We ran DFT-LDA on MnCr2GeSe6 in R3 and found that its density of electronic states g(E) within roughly 0.4 eV on either side of the Fermi level is 0.365 states/eV per atom, its spin polarization near the Fermi level is 58.12 % and its largest atomic spin magnetic moment is 3.954 Bohr magnetons. When Sr substituting for Ca in BaCa in R-3m (1 in 16) is calculated with vdW-DF2, the density of electronic states g(E) within roughly 0.4 eV on either side of the Fermi level is 1.562 states/eV per atom. When Si10TaW4 in No. 139 is calculated with HISS, the density of electronic states g(E) within roughly 0.4 eV on either side of the Fermi level is 0.122 states/eV per atom. We ran HSE06 hybrid DFT on a neutral Ni vacancy defect in NiRuScSi2 in No. 119 (25-site supercell) and found that its density of electronic states g(E) within roughly 0.4 eV on either side of the Fermi level is 0.345 states/eV per atom. When Mo3Ta5 in No. 123 is calculated with DFT-LDA, the density of electronic states g(E) within roughly 0.4 eV on either side of the Fermi level is 0.915 states/eV per atom. When a neutral Y vacancy in YAuBi2 in C2/m (32-atom cell) is calculated with HSEsol, the density of electronic states g(E) within roughly 0.4 eV on either side of the Fermi level is 0.397 states/eV per atom. We ran DFT (PBEsol) on Pb on the Sn site in Ir2La5Sn in No. 69 (1 of 4 replaced) and found that its density of electronic states g(E) within roughly 0.4 eV on either side of the Fermi level is 0.945 states/eV per atom. We ran DFT (PBEsol) on P on the As site (next to 3 Hf and 3 Y) in As8Hf3Y5 in No. 166 (1 of 16 replaced) and found that its density of electronic states g(E) within roughly 0.4 eV on either side of the Fermi level is 0.310 states/eV per atom.